Crystal  Space group  System  Functional  Remark  Result  experiment
Na3Li4SrAg2Mg2Te8(0 0 1) slab  C2  -  DFT (r2SCAN)  -  surface energy γ 0.36 J m-2  -
Co8NiCu6  P3m1  -  DFT (r2SCAN)  the magnetic order is undecided  maximum local magnetic moment 1.98 Bohr magnetons; magnetization 1.08 T; unsigned degree of spin polarisation at E_F 55 %; E(lowest non-FM order) − E(FM) 0.0 meV per magnetic atom  -
Tl9GaTi3O12(0 0 1) slab  Pm  -  DFT (r2SCAN)  -  surface energy γ 0.23 J m-2  -
Cu13Ge2  P-1  -  RPBE  relaxed again to a volume 8% larger than its try's  RPBE adsorption energy of H -0.14 eV; E_ads of OH (RPBE) 0.18 eV; DFT-RPBE adsorption energy of atomic hydrogen minus that of OH -0.33 eV  -
BeGa2SiN4  I-4  (103) surface  DFT (PBEsol)  may be polar  surface energy γ 2.81 J m-2  -
inverse spinel CuFe2O4  Imma  -  DFT (r2SCAN)  -  net magnetic moment μ 0.14 μ_B/atom  CuFe2O4 (inverse spinel): saturation moment per atom = 0.186 μB (0 K)
Sm2Zr2O5SeS  P4/nmm  -  DFT (r2SCAN)  -  formation enthalpy -3.33 eV atom⁻¹  -
B2TeF6  C2  -  a fit to the RPA's screening (on r²SCAN's bands)  -  range-separation parameter μ 1.09 Å⁻¹  -